Calculations on a (10-10) slab of CoNbP in P-62m, no. 189 (20.8 Å film) with HISS (remark: doubtful: it includes the strain energy of another functional's geometry) yield an E_surf of 3.05 J/m2. With r²SCAN, we obtain for AgPd2V in Cmmm, no. 65 a V/N of 15.0 Å^3/atom. Calculations on Sb incorporated on the Si sublattice in Ta2TiSi2 in P4/mbm, no. 127 (1 in 12) with AM05 yield an electronic density of states near the Fermi level (within about 0.4 eV) of 0.445 states/eV per atom. Calculations on a neutral Ti vacancy (next to 2 In and 10 Ti) in Ti5In in P-62m (36-atom cell) with GGA-PBEsol yield an electronic density of states near the Fermi level (within about 0.4 eV) of 1.170 states/eV per atom. With r²SCAN, we obtain for HfTa4N4 in I4/m a V/N of 11.8 Å^3/atom. Calculations on a sheet of Hf3TiS3Se5 in Pm (1 layer) with r2SCAN+rVV10 yield an ionization potential (IP) of 5.93 eV. With HSEsol, we obtain for W incorporated on the Nb sublattice in Nb4Sr3O12 in Im-3, no. 204 (1 in 8) an electronic density of states near the Fermi level (within about 0.4 eV) of 0.165 states/eV per atom. With r²SCAN, we obtain for a neutral Al interstitial in AlGa5Sb6 in Pm, no. 6 (24-atom cell) a computed maximum gap around the Fermi energy of 0.450 eV and a computed gap between the highest occupied and lowest unoccupied levels of 0.000 eV. Calculations on Al3CuRu2 in Pmma, no. 51 with MS1 (remark: doubtful: it includes the strain energy of another functional's geometry) yield a formation energy from the elements of -0.65 eV atom⁻¹. Calculations on a neutral Se-on-S antisite defect (site 3 of 4) in Zn5CdS4Se2 in Pm, no. 6 (24-atom cell) with BEEF-vdW yield a computed maximum gap around the Fermi energy of 1.401 eV and a computed gap between the highest occupied and lowest unoccupied levels of 1.401 eV. With r²SCAN, we obtain for Nb incorporated on the Ti sublattice in WTiSi in Pnma, no. 62 (1 in 8) an electronic density of states near the Fermi level (within about 0.4 eV) of 0.457 states/eV per atom. Calculations on a neutral O vacancy (site 2 of 4) in FeAsO4 in P-1 (36-atom cell, from the pure elements) with r2SCAN+rVV10 (remark: doubtful: it includes the strain energy of another functional's geometry) yield an energy of formation of 2.70 eV. With DD-r2SCANH, we obtain for a neutral C vacancy (site 2 of 2) in ReK3C4N4O2 in P-1, no. 2 (28-atom cell) a computed maximum gap around the Fermi energy of 6.246 eV and a computed gap between the highest occupied and lowest unoccupied levels of 6.246 eV. With HSE, we obtain for BiNa2Cs in P-3m1, no. 164 a computed band-gap energy of 0.37 eV. Calculations on a neutral Ti-on-Al antisite defect (site 2 of 3) in Al5CuTi6 in Cmmm, no. 65 (36-atom cell, from the pure elements) with LDA (remark: doubtful: it includes the strain energy of another functional's geometry) yield an energy of formation of 1.10 eV. Calculations on Te incorporated on the Se sublattice (next to 1 Pt and 2 Ti) in PtTiS2Se2 in Pm, no. 6 (1 in 8) with r2SCAN+rVV10 yield a ΔE_sub of 0.42 eV.